DFT results

At the r2SCAN level, Laves phase Mg₂Cu₃Si(101̄0) (d_slab = 4.3 Å) shows an E_surf of 1.33 J/m².
According to PBEsol, HfZrN₂(001) (No. 141) (d_slab = 6.8 Å) has an E_surf of 1.65 J/m².
According to LDA, TaTe₄(100) (No. 124) (d_slab = 13.2 Å) (remark: doubtful: it includes the strain energy of another functional's geometry) has an E_surf of 0.28 J/m².
At the LDA level, ZnSnAsP(010) (No. 9) (d_slab = 8.1 Å) (remark: doubtful: it includes the strain energy of another functional's geometry) shows an E_surf of 0.80 J/m².